Computed values

Cs₂NiTeO₆ (space group P-3m1, trigonal), at p = 4 GPa; r2SCAN; theoretical VBM–CBM gap: 1.69 eV
TaAl₃ (tantalum trialuminide) (space group Fm-3m, cubic); r2SCAN+SOC; density of states within about 0.2 eV of the Fermi energy: 0.893 states/eV per atom; mean carrier speed at the Fermi energy: 3.566 10⁵ m/s